Task: estimate the transition-state theory on rev-vdW-DF2//r²SCAN+rVV10 result for the reaction [I]* + Hf(NMe2)4 → NMe2* + [I]Hf(NMe2)3 (Hf(NMe2)4 = tetrakis(dimethylamido)hafnium) at a full inhibitor layer of iodoethane (bound by EtI → C2H5* + I*; 2.7 per nm²), less one molecule per cell, on clean Cu(111) (1.48 nm² cell, gas at 10 Pa) (remark: not checked against measurements; with estimated vibrations).
Answer: log10 of the rate constant of the reaction from the adsorbed state in s⁻¹ (250 °C) -2.5

Task: estimate the rev-vdW-DF2 result for AlClI3* → AlI3* + Cl* on Al/Co-terminated CoAl(110) (remark: this method puts whole depositions too far uphill; an adsorbate has partly split).
Answer: reaction energy (each species adsorbed separately) -1.04 eV

Task: estimate the DFT-r2SCAN result for Be at the Co position (BeCo) in fluorite-type CoSi2 (Fm-3m) (remark: not checked against measurements).
Answer: isotropic principal value of the elastic dipole (positive if it expands the crystal) -0.6 eV

Task: estimate the rev-vdW-DF2 result for Si-terminated TiSi(210) (lattice constants b < c < a) with adsorbed SiBr2Cl (remark: some starts fell apart, so it may be short-lived).
Answer: net Bader charge on the adsorbate -0.74 e, work function change on adsorption (one adsorbate per 0.97 nm²) 0.47 eV and highest harmonic wavenumber of the adsorbate 481 cm-1

Task: estimate the DFT-r2SCAN result for zinc blende GaN with Li on 8.33% of the cation sites and Nb on 8.33% of the cation sites (stress-free, one quasi-random Ga40Li4Nb4N48 cell) (remark: not checked against measurements).
Answer: lattice constant a 4.533 Å

Task: estimate the RPBE on rescaled r²SCAN geometries result for an interstitial Cl atom (Cl_i) in Al3Sc (Pm-3m) (most stable site, Cl taken from HCl with release of H2) (remark: not checked against measurements).
Answer: solution energy (without zero-point energy) 4.31 eV and solution energy (with zero-point energy from r2SCAN) 4.30 eV

Task: estimate the B2GP-PLYP-D3(BJ)//ωB97X-D3(BJ) result for gaseous Ni(CO)(PH3) (name: carbonyl(phosphine)nickel) (remark: not checked against measurements; the double hybrid and the other functionals disagree; an electronic state is unsure).
Answer: vertical ionization energy 8.10 eV

Task: estimate the DFT-PBEsol result for Mo_6 cluster adsorbed on Rh(111) (lowest form found, unreacted with the surface) (remark: the same calculation in r2SCAN+rVV10 missed its lab check; rests on an intact structure that is metastable against reacting with the surface).
Answer: energy to split into adsorbed clusters of 4 and 2 atoms 1.21 eV